Calculated properties

formula	symmetry	functional	energy of formation [eV per atom]
Sr2PdPt	P4/mmm	r2SCAN meta-GGA	-0.67
CuPd6Cr	P4/mmm	r2SCAN meta-GGA	-0.11
HoPm3Rb4S8	R-3m	r2SCAN+rVV10	-2.15
Ra2CaPaO6	C2/m	r2SCAN meta-GGA	-3.18
SnCdCu2S4	Pmn2_1	r2SCAN meta-GGA	-0.53
FeCrB2	Pmc2_1	r2SCAN meta-GGA	-0.34
CsBr2Cl6	C2/c	r2SCAN+rVV10	-0.62
ZnNb3C2	P6_3/mmc	r2SCAN meta-GGA	-0.52
C10H20N2O3	P1	r2SCAN+rVV10	-0.34
In2CrF5	P-1	r2SCAN+U	-2.46
C16H9CrMnO7	P-1	r2SCAN+rVV10	-0.35
CdAc6Ge2S14	P3	r2SCAN+rVV10	-1.93
Pd6NbSc	P4/mmm	r2SCAN meta-GGA	-0.66
Bi2CsCl7	Cmmm	r2SCAN+rVV10	-1.46
BaCr2Se4O12	P-1	r2SCAN+U	-1.65
AgSbF6	P-31c	r2SCAN meta-GGA	-2.22
Rh3NdSi2	Imma	r2SCAN meta-GGA	-1.11
NiFeO3	R3	r2SCAN+U	-1.27
PdNi3Y2Ge4	P-4m2	r2SCAN meta-GGA	-0.74
BaLaAu3	Cmcm	r2SCAN meta-GGA	-0.85
SnCrS2	P2_1/m	r2SCAN+rVV10	-0.76
Al3RuSc2	P6_3/mmc	r2SCAN meta-GGA	-0.70
MnCoMg14O16	P4/mmm	r2SCAN+U	-2.86
Tl3HCl4	Pmn2_1	r2SCAN+rVV10	-1.03